At the r2SCAN+rVV10 level, KCuSe2(012) [Pmmm] shows an electron work function of 4.54 eV.
According to r2SCAN+U, CuMn2(PO4)3 [P-1] (remark: the magnetic order is undecided) has a max. atomic moment of 3.30 μ_B, a magnetic polarization J of 0.34 T and an energy of the lowest non-ferromagnetic order relative to the ferromagnetic state of -4 meV per magnetic atom.
At the r2SCAN meta-GGA level, Fe4AlGe [P3m1] shows a max. atomic moment of 2.81 μ_B and a magnetic polarization J of 0.93 T.
According to r2SCAN meta-GGA, the (20-21) surface of Cr5Ga [P-3m1] has an electron work function of 3.75 eV.
According to r2SCAN meta-GGA, Zr6Co23 [Fm-3m] has a ρ_calc of 8.35 g/cc, a signed distance to the hull of all other phases (positive above) of -40 meV/atom, an E_coh of 5.12 eV atom⁻¹ and a DOS at EF of 0.68 per eV per atom.
According to r2SCAN meta-GGA, ScMgIn(20-21) [P-62m] has an E_surf of 1.11 J m-2.
At the r2SCAN+U level, NiGeO2 [P2_1/c] shows a ρ_calc of 5.01 g/cc and a signed distance to the hull of all other phases (positive above) of 283 meV/atom.
At the r2SCAN meta-GGA level, Sr3Co2O6(11-23) [R-3c] shows an E_surf of 0.95 J m-2.
According to r2SCAN+U, Cu3SiO4 [Cmme] has a magnetization M of 0.00 Bohr magnetons per atom.
At the r2SCAN+DMFT at 600 K with a fixed double counting level, Ti2CrRh [P4/mmm] shows a magnetic-ion contribution to the states at the poorer edge of the DMFT gap (0 if there is no gap or a wide band sets it) of 0.00 %.
According to the RPA on the spins' coupling (on r2SCAN+U's orbitals), Gd3CuO6 [P-1] has a RPA energy gain of ferromagnetic over antiparallel alignment of -2 meV per magnetic atom.
At the derived from diffusion Monte Carlo on cohesion (with LDA's fixed nodes) and from the RPA on formation and cohesion (on r2SCAN's orbitals) level, SiAs4Se8 [F-43m] shows a cohesive energy missed by the RPA of 0.08 eV atom⁻¹.